- B on Si's site near the interface of SiO2 on Si(001), d_int = 3.7 Å (in Si, from interface #1): DFT-r2SCAN (remark: one site in one model; shallow levels aren't counted) stable defect charge state q from VBM to CBM of Si -1 e
- Si dangling bond with two Si back bonds and one O back bond near the Si(001)/Al2O3 interface after H addition, 0.6 Å deep in Si, interface 1, top Al2O3/Si(001) interface: DFT-HSE06 (remark: one site in one model; shallow levels aren't counted; a lower structure may be missing) stable defect charge state q from VBM to CBM of Si 0.00 e
- an N dangling bond (backed by two Si) near the interface of Si3N4 on Si(001), 3.4 Å into the amorphous Si3N4 from interface 1: DFT-HSE06 (remark: one site in one model; shallow levels aren't counted) stable defect charge state q from VBM to CBM of Si -1 e
- Si dangling bond (backed by two N and one O) with added OH near the interface of Si4O5N2 on Si(001), depth in a-Si4O5N2 = 1.9 Å, relative to interface 1: HISS (remark: one site in one model; shallow levels aren't counted; a lower structure may be missing) stable defect charge state q from VBM to CBM of Si 0.00 e
- an N vacancy near the interface of Si2N2O on Si(001), 4.6 Å into the amorphous Si2N2O from interface 2, at a site bonded to 3 Si: DFT-HSE06 (remark: one site in one model; shallow levels aren't counted) stable defect charge state q from VBM to CBM of Si 1 e
- vacant O site near the interface of the HfO2/SiO2 stack on the (110) face of Si, 2.2 Å into the amorphous SiO2 from interface 2, the first interface of SiO2 with HfO2, at a site bonded to 1 Hf + 1 Si: DFT-r2SCAN (remark: one site in one model; shallow levels aren't counted) stable defect charge state q from VBM to CBM of Si 0.00 e
- Cl-decorated •Si≡Si_3 center in the near-interface region of a HfO2/Si(001) stack, d = 0.7 Å into Si, interface 2: lower Si(001)/HfO2: HISS (remark: one site in one model; shallow levels aren't counted; a lower structure may be missing; the passivant also bonds to other atoms) stable defect charge state q from VBM to CBM of Si 0.00 e